Calculated properties

formula, symmetry, system, functional, result
ScGaAl2N4, P-42m, +1.5% biaxial strain in the (001) plane, PET-MAD-S 1.6+D3(BJ) (machine-learned potential), "average lattice thermal conductivity at 300 K 79.22 W m-1 K-1; κ_L (⊥ c, 300 K) 80.11 W m-1 K-1; κ_L along the c axis at 300 K 77.45 W m-1 K-1; mean phonon thermal conductivity κ_ph at 300 K, excluding phonon-isotope scattering 81.35 W m-1 K-1"
Si2N2O, Cmc21, -1.5% uniaxial strain along [001], PET-OMat-S (machine-learned potential), "average lattice thermal conductivity at 300 K 72.44 W m-1 K-1; mean phonon thermal conductivity κ_ph at 300 K, excluding phonon-isotope scattering 73.53 W m-1 K-1"
Ga3AsSb2, I-4m2, -, PET-OMat-S (machine-learned potential), "average lattice thermal conductivity at 300 K 15.43 W m-1 K-1; κ_L (⊥ c, 300 K) 16.75 W m-1 K-1; κ_L along the c axis at 300 K 12.79 W m-1 K-1; mean phonon thermal conductivity κ_ph at 300 K, excluding phonon-isotope scattering 15.67 W m-1 K-1"
ordered Mg0.5Zn0.5O, Pmmn, -, r2SCAN meta-GGA, "average lattice thermal conductivity at 300 K 13.39 W m-1 K-1; mean phonon thermal conductivity κ_ph at 300 K, excluding phonon-isotope scattering 13.61 W m-1 K-1"